With DFT-r2SCAN, we obtain for AgTe3 (Im-3m) a D$_{calc}$ of 7.14 g/cm³, an E$_{hull}$ (compound itself excluded from the hull) of 27 meV per atom, a cohesive energy per atom of 2.43 eV atom⁻¹ and a N(E$_F$) of 0.64 per eV per atom.
Calculations on Zr$_3$Al$_2$ (P4$_2$/mnm, tetragonal) with r2SCAN+rVV10 yield a D$_{calc}$ of 5.35 g/cm³, an E$_{hull}$ (compound itself excluded from the hull) of 41 meV per atom, a cohesive energy per atom of 5.53 eV atom⁻¹ and a N(E$_F$) of 0.96 per eV per atom. In experiments on it, the density is 5.34 g/cm³ (X-ray density).
With r2SCAN+rVV10, we obtain for WAlGe (P3$_2$12, trigonal) a D$_{calc}$ of 10.60 g/cm³, an E$_{hull}$ (compound itself excluded from the hull) of 0 meV per atom, a cohesive energy per atom of 5.49 eV atom⁻¹ and a N(E$_F$) of 0.58 per eV per atom.
With DFT-r2SCAN, we obtain for Ba$_3$Ir$_2$O$_9$ (R$\bar{3}$c, rhombohedral) a D$_{calc}$ of 7.65 g/cm³, an E$_{hull}$ (compound itself excluded from the hull) of -27 meV per atom and a cohesive energy per atom of 5.19 eV atom⁻¹.
Calculations on Ag$_8$Rh$_7$AsS$_{16}$ (Cm, monoclinic) with r2SCANh yield a D$_{calc}$ of 5.78 g/cm³ and an E$_{hull}$ (compound itself excluded from the hull) of 31 meV per atom.
Calculations on Sc$_2$Ru$_5$AlSi$_2$ (P4/mbm, tetragonal) with DFT-r2SCAN yield a D$_{calc}$ of 7.63 g/cm³, an E$_{hull}$ (compound itself excluded from the hull) of -7 meV per atom, a cohesive energy per atom of 6.00 eV atom⁻¹ and a N(E$_F$) of 0.60 per eV per atom.
Calculations on CdNi$_8$Co$_3$(PO$_4$)$_8$ (P1, triclinic) with r2SCAN+U yield a D$_{calc}$ of 4.38 g/cm³ and an E$_{hull}$ (compound itself excluded from the hull) of 7 meV per atom.
Calculations on TiTaSi (Fddd, orthorhombic) with DFT-r2SCAN yield a D$_{calc}$ of 9.02 g/cm³, an E$_{hull}$ (compound itself excluded from the hull) of -2 meV per atom, a cohesive energy per atom of 6.45 eV atom⁻¹ and a N(E$_F$) of 0.66 per eV per atom.